First-principles data

Crystal	System	Theory	Remark	Lower limit of log10 of the uptake rate on Mo(110) over that on TiO2 (550 °C)	Upper limit of log10 of the uptake rate on Mo(110) over that on TiO2 (550 °C)
bare Mo(110) versus amorphous TiO2 with 4.1 OH per nm²	initial uptake of MoCl5 after the inhibitor pyridine (100 Pa; a layer with a one-molecule gap in each cell wherever it stays), precursor at 10 Pa	transition-state theory on optB88-vdW//r²SCAN+rVV10 (no better than guessing on published processes)	r2SCAN+rVV10 missed its lab check on sticking probabilities; first steps on ideal surfaces, not a film's selectivity; one patch of a glass that a learned potential made; the limits are for a further step that takes 1 s or no time; this approach missed its lab check on selectivity; uptake on Mo(110) may be too high	-1.8	0.8